Simulation summary

DFT-PBEsol predicts that the neutral H interstitial in BiPSc2 (R-3m, no. 166) (28-atom cell, from the pure elements) has a defect formation energy of 0.4 eV. r2SCAN+SOC predicts that a neutral Se-on-Te antisite (site 2 of 5) in Be2Zn4SeTe5 (Cm) (36-atom cell, from the pure elements) (remark: doubtful: it includes the strain energy of another functional's geometry) has a defect formation energy of -0.7 eV. PET-OMAD-S (machine-learned potential) predicts that a neutral vacancy on the Ta sublattice in N3Nb2Ta (P-3m1, no. 164) (48-atom cell, from the pure elements) has a defect formation energy of 1.1 eV. r2SCAN+SOC predicts that a neutral vacancy on the Rh sublattice (5-fold site) in AlCa2Rh3Si4 (P-4m2, no. 115) (30-atom cell, from the pure elements) (remark: doubtful: it includes the strain energy of another functional's geometry) has a defect formation energy of 2.3 eV.